Simulation summary

DFT-LDA gives Mg3NBi in Pm-3m an E_form of -0.78 eV/atom.
HSE03 gives AlCo3Ge2 in P6/mmm (on the lattice of SnCo3Ge2) a calculated band gap of 0.00 eV.
DFT (PBEsol) predicts that RhPtSi in F-43m (remark: without LO-TO splitting) has a highest phonon wavenumber at q = 0 (without LO–TO splitting) of 364 cm^-1.
PET-MAD-S 1.6 (machine-learned potential) gives As3Cd2Ge2P in C2 a shear sound speed (polycrystalline) of 2.382 km s⁻¹ and an elastic Debye temperature θ_D of 272.5 K.
DFT (PBEsol) gives ordered Rb0.8Na0.2H in R-3m an E_form of -0.16 eV/atom.
r2SCAN+D3(BJ)-ATM gives MgZr2In3 intermetallic in P4/mmm a density of states N(E) averaged over approximately E_F ± 0.4 eV of 0.495 states/eV per atom.
HSE06 hybrid DFT gives AgCuF6 (silver copper fluoride) in R-3 (+2.4% biaxial strain in the (11-20) plane) a magnetization M of 0.00 μB per atom.
HSE06 hybrid DFT gives K3Mg2F7 (potassium magnesium fluoride) in I4/mmm a calculated band gap of 9.01 eV.
r2SCAN meta-GGA gives LiRhSe2 (lithium rhodium selenide) in P-3m1 an atomic volume of 18.0 Å^3/atom.
r2SCAN+D3(BJ) gives In4O4I3Br in Cm (remark: without LO-TO splitting) a highest phonon wavenumber at q = 0 (without LO–TO splitting) of 605 cm^-1.
r2SCAN+rVV10 gives WFe4 intermetallic in Fmmm a density of states N(E) averaged over approximately E_F ± 0.4 eV of 0.633 states/eV per atom, a spin polarisation in the vicinity of the Fermi level of 3.15 % and a largest atomic spin magnetic moment of 2.766 μ_B.
HSE06 hybrid DFT gives Ac2Cs2SSe3 in Pm (remark: doubtful: it includes the strain energy of another functional's geometry) an energy relative to the composition-weighted average of CsAcS2 and CsAcSe2 in their R-3m forms of 3.278 meV per atom.
DFT (PBEsol) predicts that K2BeO2 (potassium beryllium oxide) in I4/mmm (remark: without LO-TO splitting) has a highest phonon wavenumber at q = 0 (without LO–TO splitting) of 1418 cm^-1.
HISS+SOC gives CsRbMg2Bi2 intermetallic in P4mm a calculated band gap of 0.48 eV.
DFT-LDA gives Tl2Se5 (thallium selenide) in I4/m an E_form of -0.05 eV/atom.
DFT-LDA gives TiZrSn2Bi2 intermetallic in P4mm a density of states N(E) averaged over approximately E_F ± 0.2 eV of 0.539 states/eV per atom, an isotropic shear modulus μ (Hill approximation) of 61.45 GPa, a Young's modulus E in the Hill approximation of 150.8 GPa, a second-order elastic constant C11 of 159.8 GPa, a second-order elastic constant C12 of 71.66 GPa and a second-order elastic constant C13 of 47.51 GPa.
SevenNet-l3i5+D3(BJ) (machine-learned potential) gives Bi2S2Te in C2/m a largest normal-mode wavenumber at the simulation cell's Brillouin-zone center of 241.2 cm^-1.
HSE06 hybrid DFT predicts that C3Si2Sn3 in Fmm2 (on the lattice of Ge3Si2C3) has a calculated band gap of 0.00 eV.
DFT (PBEsol) gives InAl3As2Sb2 in R3m (+3% biaxial strain in the (0001) plane, other dimensions held) a ΔE vs. the undeformed cell of 19.91 meV per atom and an average of the two in-plane principal stresses (tension taken as positive) of 3.643 GPa.
r2SCAN meta-GGA gives YZr2N3 in I4/mmm (remark: without LO-TO splitting) a highest phonon wavenumber at q = 0 (without LO–TO splitting) of 499 cm^-1.
revTPSS predicts that Al4SnSb in P4/mmm has an atomic volume of 22.6 Å^3/atom.
SevenNet-l3i5 (machine-learned potential) gives YMoPb in P4/nmm (on the lattice of YMoGe) (remark: without LO-TO splitting) a highest phonon wavenumber at q = 0 (without LO–TO splitting) of 218 cm^-1.
HSE06 hybrid DFT predicts that Ti6ZnGa intermetallic in Pm-3 has a density of states N(E) averaged over approximately E_F ± 0.2 eV of 0.593 states/eV per atom, an isotropic shear modulus μ (Hill approximation) of 76.90 GPa, a Young's modulus E in the Hill approximation of 190.3 GPa, a second-order elastic constant C11 of 232.5 GPa, a second-order elastic constant C12 of 64.82 GPa and a second-order elastic constant C44 of 72.59 GPa.
PET-OMAD-S+D3(BJ) (machine-learned potential) predicts that ClF4NO in I4cm (at 3 GPa) (remark: without LO-TO splitting) has a highest phonon wavenumber at q = 0 (without LO–TO splitting) of 2229 cm^-1.